| crystal | case | theory | remark | interfacial E_C − E_F (top and bottom average) [eV] | hole barrier height averaged over both interfaces [eV] |
|---|---|---|---|---|---|
| a shorted capacitor of monoclinic (P21/c) HfO2 (001) between Rh(110) electrodes | 8 cation planes thick, clamped to the polar phase's lattice, twofold axis a along the polar phase's long axis, fcc Rh strained to fit the film, abrupt single-domain model | LDA on r²SCAN+rVV10 geometries | the same calculation in HSE06 missed its lab check | 1.38 | 2.59 |